First-principles data

[HSE06-D3(BJ)//r2SCAN+rVV10 with a CCSD(T) cluster correction] hydrogen-passivated Si(100)-2×1 surface with one hydrogen atom on each dimer atom, etch step (*Si)2(*SiH)Si• + SF4(g) → (*Si)2(*SiH)SiF + SF3(g) (the dangling bond taking F from SF4), in-plane cell area of 1.18 nm² (remark: not checked against measurements; a structure isn't fully relaxed): reaction energy (from the separated reactants to the separated products) = -1.70 eV